Calculations on WCl5(ads) on W(110) with rev-vdW-DF2 (remark: some starts fell apart, so it may be short-lived) yield a zero-point energy change on adsorption of 0.02 eV, a net Bader charge on the adsorbate of -1.53 e, a work function change on adsorption (one adsorbate per 1.14 nm²) of 0.55 eV and a highest harmonic wavenumber of the adsorbate of 319 cm-1.
With HSE06 on r²SCAN+rVV10 geometries, we obtain for monoclinic (P21/c) HfO2 with Si on 12.5% of the cation sites, with the dopants clustered on neighbouring sites (stress-free, Hf28Si4O64 cell) (remark: not checked against measurements; the monoclinic phase is strongly distorted) a computed band gap (counting any defect levels) of 5.45 eV.
With transition-state theory on optB88-vdW//r²SCAN+rVV10, we obtain for WF6 adsorbed on amorphous Si3N4 with 4.3 NH2 and 4.3 NH per nm² (1.16 nm² cell, gas at 10 Pa) (remark: not checked against measurements; one patch of a glass that a learned potential made; the adsorbed molecule has a nearly broken bond; the slab has a lower form) a log10 of the equilibrium fractional coverage by the intact molecule, ignoring reactions (250 °C) of -4.5.
With RPBE//r²SCAN+rVV10, we obtain for the reaction HF(g) → HF(surface, split or whole) on initially clean α-Al2O3(0001) surface after adsorption of 7.3 HF molecules per nm² (surface area of 1.37 nm² per cell) (remark: not checked against measurements; a rebuilt layer, which a real surface needn't reach) a mean reaction energy (from zero up to this coverage) of -1.61 eV and a mean reaction energy (from 5.1 per nm² up to this coverage) of -0.97 eV.
With DFT-r2SCAN, we obtain for an O atom (bonded to 3 Al at 1.75 to 1.83 Å; 3.3 Å into the amorphous Al2O3 from the electrode's outer plane) in a stack of W(110)/a-Al2O3/W(110) stack with 6.2 extra O atoms per nm² (remark: one small model of the interface; the stack has a lower, rebuilt form) a Bader charge of O (ground state) of -1.74 e and a gain of electrons on the atom with a core hole (in the bands within about 1 eV of the Fermi level) of -0.01.
Calculations on the gas-phase reaction RuI4 → RuI3 + I with CCSD(T)//PBE0-D3(BJ) (remark: not checked against measurements; the program warned about an electronic state) yield a bond dissociation enthalpy at 298 K of 185.6 kJ/mol.
With transition-state theory on rev-vdW-DF2//r²SCAN+rVV10, we obtain for the ligand transfer F* + AlCl(CH3)2 → CH3* + AlFCl(CH3), which hands CH3 to a top Hf atom (originally bonded to 5 F and 3 O; already with 2 CH3 in place of as many F) on fluorinated m-HfO2(-111) with 18.3 F/nm² (surface area of 1.31 nm² per cell) (remark: r2SCAN+rVV10 missed its lab check on barriers; a higher saddle may lie on the way; a surface atom is also pulled from its site; the barrier may be largely the molecule's release from another site; the products lie above the transition state; the starting surface has a lower form; the surface is metastable, as it has a lower form) a log10 of the rate of crossing the barrier in s⁻¹ (from the gas at 1 Torr, per free site, 150 °C) of -2.5, a log10 of the rate of crossing the barrier in s⁻¹ (from the gas at 1 Torr, per free site, 250 °C) of -2.2, a log10 of the rate of crossing the barrier in s⁻¹ (from the gas at 1 Torr, per free site, 350 °C) of -2.0, a log10 of the rate constant of crossing the barrier in s⁻¹ (from the adsorbed state, 150 °C) of -2.0, a log10 of the rate constant of crossing the barrier in s⁻¹ (from the adsorbed state, 250 °C) of 0.7 and a log10 of the rate constant of crossing the barrier in s⁻¹ (from the adsorbed state, 350 °C) of 2.5.
Calculations on the reaction SiCl3F* → SiCl3* + F* on Ni/Si-terminated NiSi(111) with harmonic transition-state theory on RPBE//rev-vdW-DF2 (remark: the path may rise further; only an estimate, as no saddle converged; the reactant is unbound in this method, so this means little) yield a log10 of the forward rate constant in s⁻¹ (200 °C) of -1.9, a log10 of the forward rate constant in s⁻¹ (300 °C) of 0.6 and a log10 of the forward rate constant in s⁻¹ (400 °C) of 2.4.